Computed values

compound; system; functional; remark; result
amorphous Al2O3 with 7.2 F per nm²; reaction Hf(OtBu)4 → Hf(OtBu)3* + OtBu* (Hf(OtBu)4 = tetrakis(tert-butoxo)hafnium), 2.22 nm² cell; rev-vdW-DF2//r2SCAN+rVV10; "r2SCAN+rVV10 missed its lab check on barriers; a higher saddle may lie on the way; an unconfirmed saddle; one patch of a glass that a learned potential made; the slab has a lower form"; transition-state energy (relative to the separated reactants) -1.98 eV
clean Ru(0001) surface; "bis(cyclopentadienyl)dimethylhafnium adsorbed on a full inhibitor layer of acetylacetone (enol) (bound by Hacac → C5H7O2* + ½ H2; 2.5 per nm²), less one molecule per cell,, 1.57 nm² cell, gas at 10 Pa"; transition-state theory on rev-vdW-DF2//r2SCAN+rVV10; "not checked against measurements; with estimated vibrations"; log10 of the equilibrium fractional coverage by the intact molecule, ignoring reactions (250 °C) -5.5
clean W(110) surface; "reaction [C5H14NSi]* + Si(OH)(OtBu)3 → OH* + [C5H14NSi]Si(OtBu)3* (Si(OH)(OtBu)3 = tris(tert-butoxy)(hydroxy)silane) at a full inhibitor layer of (dimethylamino)trimethylsilane (bound by SiMe3(NMe2) → SiC5H14N* + ½ H2; 2.0 per nm²), 1.48 nm² cell, gas at 10 Pa"; transition-state theory on optB88-vdW//r2SCAN+rVV10; "not checked against measurements; from a constrained structure, not a true saddle; the final products' energy is unknown; with estimated vibrations"; "log10 of the net rate per site in s⁻¹, ignoring competing reactions (150 °C) -44.6; log10 of the net rate per site in s⁻¹, ignoring competing reactions (250 °C) -36.9; log10 of the net rate per site in s⁻¹, ignoring competing reactions (350 °C) -31.7"
clean Cu(111) surface; "reaction [C6H6N]* + TiI4 → I* + [C6H6N]TiI3 at a full inhibitor layer of aniline (bound by aniline → C6H6N* + ½ H2; 5.4 per nm²), less one molecule per cell,, 1.48 nm² cell, gas at 10 Pa"; transition-state theory on optB88-vdW//r2SCAN+rVV10; "not checked against measurements; a lower path may exist; from a constrained structure, not a true saddle; with estimated vibrations"; log10 of the rate constant of the reaction from the adsorbed state in s⁻¹ (400 °C) -6.0
a-SiO2 (4.1 OH/nm²); "reaction O-H* + Ru(EtCp)2 → O-Ru(EtCp)* + EtCpH (Ru(EtCp)2 = bis(ethylcyclopentadienyl)ruthenium) at a full inhibitor layer of (tert-butyl)(dimethylamino)dimethylsilane (bound by SiMe2(tBu)(NMe2) + H* → SiC6H15* + C2H7N; 2.1 per nm²), 1.45 nm² cell, gas at 10 Pa"; transition-state theory on ωB97M-V//r2SCAN+rVV10; "not checked against measurements; an unconfirmed saddle; one patch of a glass that a learned potential made; the separated products may be too high; the slab has a lower form; with estimated vibrations"; "log10 of the net rate per site in s⁻¹, ignoring competing reactions (150 °C) -23.2; log10 of the net rate per site in s⁻¹, ignoring competing reactions (250 °C) -19.4; log10 of the net rate per site in s⁻¹, ignoring competing reactions (350 °C) -16.8"
bare amorphous HfO2 substrate; reaction RuCp2 → Ru(C5H5)* + C5H5* (RuCp2 = bis(cyclopentadienyl)ruthenium), 1.19 nm² cell; r2SCAN+rVV10; "this method missed its lab check on barriers; an approximate top, which may be no true saddle; one patch of a glass that a learned potential made"; "activation barrier (from the adsorbed state) 1.76 eV; transition-state energy (relative to the separated reactants) 0.55 eV"
clean Mo(110) surface; "MoF6 adsorbed on a full inhibitor layer of acetylacetone (enol) (bound by Hacac → C5H7O2* + ½ H2; 3.3 per nm²), 1.54 nm² cell"; r2SCAN+rVV10; the adsorbed precursor is ionized, so this holds only at about one per cell; "shortest distance from the molecule's F to an inhibitor's H 2.06 Å; height of the precursor's Mo above the undisturbed layer's top heavy atom 2.1 Å; net Bader charge of the adsorbed molecule -0.85 e"
distorted bare cubic TaN(100) surface; reaction pyridine → C5H4N* + H* (by C-H scission, on the surface's metal atoms), 1.54 nm² cell, gas at 10 Pa; transition-state theory on optB88-vdW//r2SCAN+rVV10; "r2SCAN+rVV10 missed its lab check on sticking probabilities; a structure isn't fully relaxed; assumes that the H is carried off; its electronic state is in doubt; the ideal slab's distortion is peculiar to this cell"; "log10 of the net rate per site in s⁻¹, ignoring competing reactions (150 °C) 0.6; log10 of the net rate per site in s⁻¹, ignoring competing reactions (250 °C) 3.2; log10 of the net rate per site in s⁻¹, ignoring competing reactions (350 °C) 4.3; log10 of the net rate per site in s⁻¹, ignoring competing reactions (450 °C) 4.3"